Q: What does a collision-limit estimate on CCSD(T)//PBE0-D3(BJ) give for the gas-phase reaction GeCl2(PH3) → GeCl2 + PH3 (remark: not checked against measurements; at the collision or kT/h limit)?
A: The log10 of an upper bound on the high-pressure rate constant in s⁻¹ (200 °C) is 13.0, the log10 of an upper bound on the high-pressure rate constant in s⁻¹ (300 °C) is 13.1 and the log10 of an upper bound on the high-pressure rate constant in s⁻¹ (400 °C) is 13.1.

Task: estimate the r2SCAN on HSE06 geometries result for Pt on Si's site next to interstitial F in diamond cubic Si in Fd-3m (charge 0, spin 1/2, about Cs symmetry, nucleus: Si with 4 Si at 2.36 Å, 5.93 Å from the atom with the most spin, mean of 2 alike) (remark: sensitive to the k-mesh; the isotropic part lacks core polarization).
Answer: isotropic ²⁹Si hyperfine coupling a -33.2 MHz and axial ²⁹Si hyperfine coupling b (A∥ = a + 2b) -4.30 MHz

Q: What does GGA-PBEsol give for polar orthorhombic (Pca21) Hf0.5Zr0.5O2 with Yb on 12.5% of the cation sites and compensating vacancies on 3.12% of the O sites (stress-free, one quasi-random Hf14Zr14Yb4O62 cell, single domain, axis 1 the long one and 3 along the polarization as counted from fluorite) (remark: not checked against measurements)?
A: The piezoelectric constant d31 is 3.3 pm/V, the piezoelectric constant d32 is -3.6 pm/V, the piezoelectric constant d15 is 4.4 pm/V and the piezoelectric constant d24 is 11.7 pm/V.

Task: estimate the LAK on r2SCAN geometries result for an In atom (neighbours O at 2.08, 2.16, 2.17 and 2.20 Å; nearest metal In at 2.93 Å; 2.22 Å from the defect) with the most spin in its sphere at an O vacancy (charge +1; the missing O was bonded to 1 In and 2 Zn; nearest metals Zn at 2.0 Å, In at 2.2 Å, Zn at 2.9 Å, Ga at 3.1 Å and Ga at 3.3 Å) in reduced-density amorphous InGaZnO4 (ρ = 5.24 g cm⁻³) (remark: not checked against measurements; a learned potential made the glass; it may ionize in a larger cell; the isotropic part lacks core polarization; this form is never the stable one in HSE06).
Answer: isotropic ¹¹⁵In hyperfine coupling 3382 MHz, principal ¹¹⁵In hyperfine value (smallest in size) 3336 MHz, principal ¹¹⁵In hyperfine value (middle in size) 3340 MHz and principal ¹¹⁵In hyperfine value (largest in size) 3471 MHz

Q: What does B2GP-PLYP-D3(BJ)//ωB97X-D3(BJ) give for the gas-phase ion-pair formation e⁻ + guan → (CH3)2CHNC(N(CH3)2)NC(CH3)2⁺ + H⁻ + e⁻ (parent molecule: the neutral radical of the N,N'-diisopropyl-2-dimethylamidoguanidinato ligand) (remark: not checked against measurements)?
A: The thermochemical threshold energy at 0 K is 7.63 eV.

Q: What does RPBE//rev-vdW-DF2 give for the CH3NH* → CH3* + NH* reaction on silicon-terminated MnP-type RhSi(011) (axes b < a < c) (remark: not checked against measurements)?
A: The reaction energy (each species adsorbed separately) is 0.60 eV.

Task: estimate the r2SCAN on r2SCAN+rVV10 geometries result for a Ta atom (bonded to 5 Cl, and to O of the surface) of intact adsorbed TaCl5 on amorphous SiO2 with 4.1 OH per nm² (coverage 0.69 per nm²) (remark: one small patch, and a learned potential made the glass; the surface is metastable, as it has a lower form).
Answer: Bader charge of Ta (ground state) 2.58 e, Bader charge of Ta (with the core hole, counting its charge) 2.30 e and adsorbate's gain of Bader electrons with the core hole (which overstates the charge transfer) 0.13

Task: estimate the rev-vdW-DF2 result for (CH3)3CNH2 on Si-terminated tetragonal WSi2(112) (remark: this method missed its lab check on binding energies).
Answer: harmonic free energy of adsorption at 10 Pa (200 °C) -0.06 eV, harmonic free energy of adsorption at 10 Pa (300 °C) 0.20 eV and harmonic free energy of adsorption at 10 Pa (400 °C) 0.46 eV

Task: estimate the r2SCAN+rVV10 result for an orthorhombic (Pca2_1) ZrO2(001) ferroelectric capacitor with Al(111) electrodes at zero bias (8 cation planes thick, fcc Al strained to fit the film, abrupt single-domain model, polarization counted from cubic fluorite, at the interface that the polarization points toward) (remark: not checked against measurements; the electrode is strained by up to 6.5%).
Answer: areal density of contacts from the film's O to the electrode's Al 7.5 per nm², shortest length of contacts from the film's O to the electrode's Al 1.87 Å, mean length of contacts from the film's O to the electrode's Al 1.87 Å, areal density of contacts from the film's Zr to the electrode's Al 30.0 per nm², shortest length of contacts from the film's Zr to the electrode's Al 2.93 Å and mean length of contacts from the film's Zr to the electrode's Al 3.09 Å

Q: What does r²SCAN give for Ir in Fm-3m (under a constant hydrostatic pressure of 4 GPa, in shear on (111) along [11-2], other stresses relaxed, stress and strain counted from the hydrostatic state) (remark: past the first instability in r2SCAN)?
A: The strain enthalpy (at 12.2% shear strain) is 124.8 meV/atom, the strain enthalpy (at 14% shear strain) is 156.2 meV/atom, the strain enthalpy (at 15.1% shear strain) is 176.9 meV/atom and the strain enthalpy (at 17.5% shear strain) is 219.3 meV/atom.

Q: What does GGA-PBEsol give for zinc in an interstitial position in w-AlN (in the lowest form on its migration path) (remark: a rival form or path lies close; not checked against measurements)?
A: The lowest principal value of the elastic dipole (positive if it expands the crystal) (charge +2, Fermi level at the valence band top) is 7.4 eV, the middle principal value of the elastic dipole (positive if it expands the crystal) (charge +2, Fermi level at the valence band top) is 9.8 eV and the highest principal value of the elastic dipole (positive if it expands the crystal) (charge +2, Fermi level at the valence band top) is 26.2 eV.

Task: estimate the r²SCAN result for a Zn atom (bonded to 4 O; 3.52 Å from the defect) at an O vacancy (charge +2; the missing O was bonded to 2 In and 2 Zn; nearest metals In at 2.1 Å, Zn at 2.6 Å, Zn at 2.6 Å, In at 2.7 Å and Zn at 3.2 Å) in a-InZnO (In:Zn = 1:3) (remark: not checked against measurements; a learned potential made the glass; includes a lasting rearrangement of the glass; without the cell's charged background, about 0.2 eV higher per unit of positive charge; with the core hole its sign may differ).
Answer: initial-state Zn 1s binding-energy shift (relative to its element's mean in the defect-free film) -0.31 eV and initial-state Zn 1s binding-energy shift (relative to the same atom without the defect) -0.27 eV

Task: estimate the RPBE//rev-vdW-DF2 result for cleavage of hydrogen from surface-bound CH2CHC, with CHCHC and H both staying adsorbed, on Mo3Si(110) terminated by silicon (remark: not checked against measurements).
Answer: reaction energy (each species adsorbed separately) 0.27 eV

Task: estimate the r²SCAN result for interstitial nitrogen impurity at the Σ5 (310)[001] symmetric tilt grain boundary of CsCl-type RuAl (most stable site, one solute atom per 0.84 nm²).
Answer: shortest N-Al distance from the solute 1.80 Å, shortest N-Ru distance from the solute 2.11 Å, Bader charge of the N solute -2.10 e and Voronoi volume of the N solute 9.7 Å³

Q: What does r2SCAN-D4//ωB97X-D3(BJ) give for Cl⁺ fragment ion production via e⁻ + TiCl2I → TiClI + Cl⁺ + 2e⁻ in the gas phase (remark: not checked against measurements)?
A: The thermochemical threshold energy at 0 K is 17.67 eV.

Q: What does PBEsol on r2SCAN+rVV10 geometries give for a wurtzite-phase Al0.67Sc0.33N (0001) layer between two grounded B-terminated TiB2 (0001) contacts (8 cation planes thick, ordered alloy with zigzag chains of the rarer cation, AlB2-type TiB2 strained to fit the film, abrupt single-domain model) (remark: the same calculation in r2SCAN+rVV10 missed its lab check; the electrode is strained by up to 6.8%; an electrode reconstructed; includes any change in the interface's bonding)?
A: The change in the electron barrier on polarization switching (pointing away from the electrode minus toward it) is -1.30 eV.

Task: estimate the ωB97M-V without VV10//ωB97X-D3(BJ) result for gaseous Au(OH) (name: hydroxogold) (remark: not checked against measurements).
Answer: mean static electronic polarizability 5.54 Å³

Task: estimate the transition-state theory on optB88-vdW//r2SCAN+rVV10 result for the reaction [C4H9S]* + Ru(PhEt)(Et-chd) → [C4H9S]Ru(PhEt)* + Et-chd (Ru(PhEt)(Et-chd) = (1-ethyl-1,4-cyclohexadiene)(ethylbenzene)ruthenium) at a full inhibitor layer of butanethiol (bound by BuSH → C4H9S* + ½ H2; 5.7 per nm²) on clean ruthenium (0001) surface (1.57 nm² cell, gas at 10 Pa) (remark: not checked against measurements; from a constrained structure, not a true saddle; its electronic state is in doubt; the final products' energy is unknown; with estimated vibrations).
Answer: log10 of the net rate per site in s⁻¹, ignoring competing reactions (150 °C) -76.5, log10 of the net rate per site in s⁻¹, ignoring competing reactions (250 °C) -62.0 and log10 of the net rate per site in s⁻¹, ignoring competing reactions (350 °C) -52.0

Q: What does GGA-PBEsol give for zinc blende ZnO (stress-free) (remark: not checked against measurements)?
A: The energy relative to the wurtzite phase is 14.0 meV per formula unit.

Q: What does ωB97X-D3(BJ) give for the vapor-phase abstraction reaction of SiH3I with hydrogen atoms producing SiH3 and HI?
A: The H-I distance (new bond in the second product) is 1.61 Å and the H-I Mayer bond order (new bond in the second product) is 0.99.

Q: What does optB88-vdW//rev-vdW-DF2 give for N(CH3)2(ads) on W(110) (1.14 nm² cell) (remark: lies above a mixture of thinner and denser layers in rev-vdW-DF2)?
A: The mean formation energy per adsorbate (4.4 per nm², against CH4(g), NH3(g) and H2(g)) is 0.70 eV.

Task: estimate the GGA-PBEsol result for LaPd2Ge2 in I4/mmm (r2SCAN structure).
Answer: product ρλ of resistivity and mean free path (constant mean free path, along a) 15.3 ×10⁻¹⁶ Ω m², product ρλ of resistivity and mean free path (constant mean free path, along c) 8.76 ×10⁻¹⁶ Ω m² and product ρλ of resistivity and mean free path (constant mean free path, from the conductivity's mean over directions) 12.2 ×10⁻¹⁶ Ω m²

Task: estimate the LC-ωPBE-D3(BJ)/SMD//B3LYP-D4 with no outer waters result for the displacement of one H2O from [Cu(H2O)6]²⁺(aq) by C7H5N2⁻(aq) to form [Cu(C7H6N2)(OH)(H2O)4]⁺(aq) (ligand, in any protonation state: benzimidazole) (remark: the same calculation in ωB97M-V/SMD missed its lab check; the method's mean absolute error on like measurements is 8.8 log units).
Answer: log10 of the binding constant at 25 °C 17.9

Q: What does r2SCAN on r2SCAN+rVV10 geometries give for one CH4 molecule in amorphous SiOCN with 11 at.% H (Si40O40N18C10H14 model) (at one cell's bottleneck, in a ring of 7 Si, 2 N and 5 O atoms, centred 1.83 Å from the nearest atom of the undisturbed glass, closest contact H to O 1.96 Å) (remark: not checked against measurements; the glass is a bond-switching model)?
A: The barrier to permeation (highest point of the easiest path through the glass, relative to the free gas) is 3.31 eV and the barrier to diffusion (highest point of the easiest path through the glass, relative to the lowest site) is 3.44 eV.

Task: estimate the ωB97M-V/C-PCM//B3LYP-D4 result for the reaction of HCl with Al(OH)2(H2O)–NHAl(OH)2(H2O) (model compound for AlN) that cleaves the Al–N linkage in aqueous solution (3 further explicit waters, etchant at 1 mol/L, its parts already together, a path on which the metal first binds the new group) (remark: this method missed its lab check; includes the metal's uptake of water; the metal may hold too few waters; forms with a further bridge, which can be much lower, were left out).
Answer: Gibbs energy of the reactant complex relative to the separated reactants (25 °C) -44.2 kJ/mol, Gibbs energy of the first transition state relative to the separated reactants (Al-Cl forms, 25 °C) -16.8 kJ/mol, Gibbs energy of the intermediate relative to the separated reactants (with the bond whole and a new group other than water on the metal, 25 °C) -28.1 kJ/mol, Gibbs energy of the second transition state relative to the separated reactants (Al-N breaks, 25 °C) -1.9 kJ/mol and Gibbs energy of the product complex relative to the separated reactants (25 °C) -68.4 kJ/mol

Q: What does rev-vdW-DF2 with HSE06 band edges give for fluorine in an interstitial position in ordered Hf0.5Zr0.5O2 in P21 (an ordered alloy, with the pure elements as reservoirs) (remark: a lower state may be missing; not checked against measurements)?
A: The formation energy with Fermi level in mid gap is -1.60 eV and the most stable charge with Fermi level in mid gap is -1 e.

Q: What does r²SCAN give for interstitial Cl in rutile SnO2 in P42/mnm (in the lowest form on its migration path) (remark: a rival form or path lies close; not checked against measurements)?
A: The lowest principal value of the elastic dipole (positive if it expands the crystal) (charge +1, Fermi level at the valence band top) is 9.9 eV, the middle principal value of the elastic dipole (positive if it expands the crystal) (charge +1, Fermi level at the valence band top) is 25.1 eV and the highest principal value of the elastic dipole (positive if it expands the crystal) (charge +1, Fermi level at the valence band top) is 33.3 eV.

Task: estimate the harmonic transition-state theory on r2SCAN+rVV10//rev-vdW-DF2 result for the surface reaction CHNH2_ads → CNH2_ads + H_ads on RhAl(110), Al/Rh termination (remark: the same calculation in rev-vdW-DF2 missed its lab check on barriers).
Answer: log10 of the forward rate constant in s⁻¹ (200 °C) 7.5, log10 of the forward rate constant in s⁻¹ (300 °C) 8.5, log10 of the forward rate constant in s⁻¹ (400 °C) 9.1 and log10 of the backward rate constant in s⁻¹ (300 °C, per site at unit coverages) 4.8

Q: What does r²SCAN give for the MoSi2(110)/C/MoSi2(110) contact (C11b leads, 11.3 C atoms/nm²) (listed from the bottom up, close-packed rows parallel) (remark: this method missed its lab check; an idealized interface; the parted faces rebuild; a lower structure may exist)?
A: The work of separation (at the weakest cut) is 2.66 J/m².

Q: What does RPBE//rev-vdW-DF2 give for the reaction 2/3 Al(CH3)3(g) + MoO2Cl2(g) → Mo(s) + 2/3 AlCl3(g) + 2 CO(g) + 3 H2(g) (remark: this method missed its lab check, putting depositions too far uphill)?
A: The electronic reaction energy is 2.85 eV, the reaction free energy with each gas at 1 bar (200 °C) is 0.00 eV, the reaction free energy with each gas at 1 bar (300 °C) is -0.48 eV and the reaction free energy with each gas at 1 bar (400 °C) is -0.95 eV.

Q: What does HSE06 on r2SCAN geometries give for an O atom (bonded to 1 Ga and 2 Zn; 3.17 Å from the defect) at an O vacancy (charge 0; the missing O was bonded to 1 Ga and 2 Zn; nearest metals Ga at 1.4 Å, Zn at 1.6 Å, Zn at 2.2 Å, Ga at 3.1 Å and Ga at 3.5 Å) in amorphous Ga-Zn oxide (Ga:Zn = 1:1) (remark: such values missed their lab check; a learned potential made the glass)?
A: The quadrupole coupling C_Q of ¹⁷O is 4.42 MHz.

Task: estimate the HSE result for a Si dangling bond (backed by two Si and one O) near the interface of SiO2 on Si(001) under 1.5% biaxial tension (0.7 Å into the Si from interface 2, total charge 0, reaction: Si• + H2 → Si-H + H) (remark: one path at one site in one model; the released atom ends up bonded, not free; this method missed its lab check).
Answer: energy of the initial state relative to the neutral dangling bond alone and H2 in the gas 0.56 eV, energy of the transition state relative to the neutral dangling bond alone and H2 in the gas 1.08 eV and reaction energy from separated reactants to separated products 1.17 eV